Formula & Theory & Shortest distance across the interface [angstrom] & Interface dipole (ID) [eV] \\
\hline
Pt$_{3}$Si(10$\bar{1}$) (C2/m)/Gd$_{3}$BiO$_{3}$(100) (C2/m) & r2SCAN+rVV10 & 1.67 & 2.38 \\
Pm-3m YAg(100) on P21/m V2O5(001) & r2SCAN+rVV10 & 2.25 & -3.86 \\
ScSe(100) (Fm$\bar{3}$m)/ZnAl$_{2}$Te$_{4}$(100) (I$\bar{4}$) & r2SCAN+rVV10 & 2.96 & -1.30 \\
TaNi$_{2}$(110) (I4/mmm)/RbYS$_{2}$(10$\bar{1}$4) (R$\bar{3}$m) & r2SCAN+rVV10 & 2.28 & 2.20 \\
Fd-3m ZrMo2(100) on Pm-3m KNiF3(100) & r2SCAN+rVV10 & 2.20 & -0.35 \\
Pd(111) (Fm$\bar{3}$m)/HfS$_{2}$(0001) (P$\bar{3}$m1) & r2SCAN+rVV10 & 2.25 & -0.04 \\
Ta$_{2}$N(10$\bar{1}$0) (P$\bar{3}$1m)/Ba$_{2}$ZnBi$_{2}$(010) (Ibam) & r2SCAN+rVV10 & 2.76 & 1.49 \\
Pm-3m SmRh(111) on R-3m B(10-11) & r2SCAN+rVV10 & 2.21 & -0.66 \\